Computed values

We ran DFT-PBEsol on CdSr4O5 [C2/m] and found that its atomic volume is 16 A^3/atom.

When neutral Mg_i in MgCa3O4 [#47] (32-atom supercell, referenced to the pure elements) is calculated with MS-B86bl (remark: doubtful: it includes the strain energy of another functional's geometry), the E_form is 5.9 eV.

When Sn2MnZr3Hf3 [#157] is calculated with DFT (r2SCAN), the lattice parameter a is 7.906 Å and the c is 3.517 Å.

When HfTi2CrC4 [C2/m] is calculated with DFT (r2SCAN), the lattice parameter a is 10.22 Å, the lattice constant b is 3.117 Å, the c is 5.320 Å, the volumetric mass density is 7.437 g cm⁻³, the mean NN distance is 2.148 Å and the cell angle beta (conventional cell) is 99.68 deg.